bare Si(001)-2×1 surface with one Sn atom occupying the closest equivalent top-layer position that has no bond to the site, reaction GeH4(g) → GeH3* + H* (dissociative adsorption) at the two atoms of one dimer (bare Si and bare Si), 2.36 nm² slab cell | transition-state theory on HSE06-D3(BJ)//r2SCAN+rVV10 (remark: r2SCAN+rVV10 missed its lab check on barriers) | base-10 logarithm of the rate constant (s⁻¹) at 800 °C, with the adsorbed state as the initial state 10.6 | base-10 logarithm of the rate constant (s⁻¹) at 1000 °C, with the adsorbed state as the initial state 10.8
AlN(10-10) with full NH<sub>2</sub> coverage of the surface Al sites and full H coverage of the surface N sites (one per site), reaction N-AlMe(OiPr)* + NH3 → N-Al(NH2)(OiPr)* + CH4 (co-reactant's ligand exchange; following N-H* + AlMe2(OiPr) → N-AlMe(OiPr)* + CH4; the grafted Al is bonded to one N and one NH2 of the surface), 0.93 nm² slab cell | transition-state theory on r2SCAN+rVV10 (remark: this method missed its lab check on barriers; a lower path may exist) | base-10 logarithm of the rate constant (s⁻¹) at 300 °C, with the adsorbed state as the initial state -4.7 | base-10 logarithm of the rate constant (s⁻¹) at 400 °C, with the adsorbed state as the initial state -2.0